LiF(100), reaction Li* + F* + Al(CH3)3(g) → Li(CH3)* + AlF(CH3)2(g) at a top Li atom (originally bonded to 5 F), surface area of 1.18 nm² per cell by HSE06-D3(BJ)//r2SCAN+rVV10 (remark: not checked against measurements) -> energy change on ligand uptake 1.42 eV
amorphous SiO₂ with 4.1 × 10¹⁴ Si-CH₃ groups/cm², etch step (*O)3Si(CH3) + HCl(g) → (*O)3SiCl + CH4(g) (HCl replacing CH3), Si site, reactant r(Si-O) = 1.61, 1.64, 1.66 Å and r(Si-C) = 1.84 Å, rupture of the 1.84 Å bond, A_cell = 1.45 nm² by transition-state theory on rev-vdW-DF2//r2SCAN+rVV10 (remark: r2SCAN+rVV10 missed its lab check on barriers; may include the release of crowding strain; one patch of a glass that a learned potential made; one site of one small amorphous model) -> log₁₀[r(1 Torr, 25 °C)/s⁻¹] for reaction from the gas phase (r per free site) -27.5, log₁₀[r(1 Torr, 250 °C)/s⁻¹] for reaction from the gas phase (r per free site) -14.6, log₁₀[r(1 Torr, 600 °C)/s⁻¹] for reaction from the gas phase (r per free site) -7.6, log10 of the rate constant in s⁻¹ for passage from the adsorbed state through the TS at 25 °C -23.9, log10 of the rate constant in s⁻¹ for passage from the adsorbed state through the TS at 250 °C -8.6, log10 of the rate constant in s⁻¹ for passage from the adsorbed state through the TS at 600 °C -0.4
Ir(Me-amd)(CO)2 adsorbed on Al/Ir-terminated IrAl(110), Me-amd: N,N'-dimethylacetamidinate by detailed balance with unit sticking on optB88-vdW//rev-vdW-DF2 (remark: the same calculation in rev-vdW-DF2 missed its lab check on binding energies) -> lg(k_des/s⁻¹) at T = 200 °C -10.6, lg(k_des/s⁻¹) at T = 300 °C -5.1, lg(k_des/s⁻¹) at T = 400 °C -1.3
gaseous ZrOI2, name: diiodooxozirconium by ωB97M-V//ωB97X-D3(BJ) -> I 5p character of the orbital vacated on vertical ionization 93 %, O 2p character of the orbital vacated on vertical ionization 5 %, √⟨r²⟩ of the orbital emptied upon vertical ionization 2.0 angstrom
zincblende InP, La_{In} center, defect conc. 1E20/cm³, charge 0 by HSE06 (partly with r2SCAN force constants) + T-matrix and Boltzmann transport (remark: the same calculation in r2SCAN missed its lab check; from a small supercell, whose images affect the defect strongly) -> κ_L reduction at 300 K 67 %, defect-induced thermal resistivity at 300 K 29 m K/kW
C dangling bond (backed by three Si, a C adatom on the hollow site) near the interface of SiO2 on the polar faces of 4H-SiC (model 4), 0.5 Å into the amorphous SiO2 from interface 1, the Si face, (0001), of 4H-SiC against SiO2, total charge 0, reaction: C• + H2 → C-H + H by HISS + transition-state theory with a kT/h prefactor (remark: one path at one site in one model; the released atom ends up bonded, not free; the same calculation in HSE06 missed its lab check) -> log10 of the zero-point-energy-corrected forward reaction frequency in Hz (s⁻¹) at 125 °C 7.4, log10 of the zero-point-energy-corrected forward reaction frequency in Hz (s⁻¹) at 400 °C 9.9, log10 k_r (s⁻¹, ZPE-corrected, T = 125 °C) -22.6, log10 k_r (s⁻¹, ZPE-corrected, T = 400 °C) -7.9
initially bare α-Al2O3(0001), after adsorbing 5.1 HBr per nm², removal of one surface atom as AlBr3(g), 1.37 nm² cell by HSE06//r2SCAN+rVV10 (remark: not checked against measurements; an upper bound) -> energy cost of removal at the easiest site found, with any ligands abstracted from the surface 5.47 eV
the gas-phase dissociative ionization e⁻ + Ni(CO)3(NCMe) → Ni(CO)2(NCMe) + CO⁺ + 2 e⁻, NCMe: acetonitrile by B2GP-PLYP-D3(BJ)//ωB97X-D3(BJ) (remark: not checked against measurements) -> thermodynamic threshold energy at 0 K 15.54 eV
CH₃C on Al-terminated θ-CuAl₂(001) by optB88-vdW//rev-vdW-DF2 (remark: the same calculation in rev-vdW-DF2 missed its lab check) -> E_form using CH₄ gas and H₂ gas as references 1.39 eV
WO₃ (amorphous, OH: 4.1 nm⁻², W native oxide model) vs SiO₂ (amorphous, OH: 4.1 nm⁻²), initial uptake of bis(cyclopentadienyl)dimethylhafnium with no inhibitor, precursor pressure of 10 Pa by transition-state theory on optB88-vdW//r2SCAN+rVV10 (no better than guessing on published processes) (remark: r2SCAN+rVV10 missed its lab check on sticking probabilities; first steps on ideal surfaces, not a film's selectivity; one patch of a glass that a learned potential made; the slab has a lower form; this approach missed its lab check on selectivity) -> decimal log of the ratio of uptake rates on oxidized W and on SiO₂ at 150 °C 0.0, decimal log of the ratio of uptake rates on oxidized W and on SiO₂ at 250 °C 0.0, decimal log of the ratio of uptake rates on oxidized W and on SiO₂ at 350 °C 0.0
polar orthorhombic (Pca21) HfO2 with Ba on 3.12% of the cation sites and compensating vacancies on 1.56% of the O sites, (001) film at +2% biaxial strain, one quasi-random Hf31BaO63 cell, uniform polarization reversal with oxygen crossing the cation planes, through Pbcm by DFT (LDA) (remark: the same calculation in r2SCAN+rVV10 missed its lab check; real films switch at far lower fields) -> intrinsic coercive field for forward switching, from the steepest slope of the energy path 17.7 MV/cm, E_c,int from the path's maximum slope, backward direction 17.2 MV/cm
cubic MgO (Fm-3m), Nb_{Mg} center, most stable configuration of each charge state by DFT-HSE06 (remark: the supercell may bias an open shell's anisotropy; not checked against measurements) -> (dE_f/dε_∥)_min over orientations, (001) biaxial strain, tension positive, q = +1, E_F = E_VBM -106 meV/%, maximum dE_f/dε over defect orientations for biaxial tensile strain in the (001) plane, q = +1, E_F at the VBM -69 meV/%, strain derivative of the defect formation energy for uniaxial stress along [110] (tensile strain positive), charge state +1, E_F at the VBM, minimum over defect orientations -51 meV/%, upper limit over orientations of the formation energy vs. tensile strain slope, uniaxial stress along [110], charge +1, Fermi energy at the valence band edge -33 meV/%